DFT results

Q: What does rVV10 give for C4H4Cl2 (space group P-1) (at 6 GPa)?
A: The conduction-band effective mass is 0.72 m0.

Task: estimate the DFT (PBEsol) result for RbNaZnO₂ (space group C2/c, no. 15).
Answer: conduction-band effective mass 0.31 m0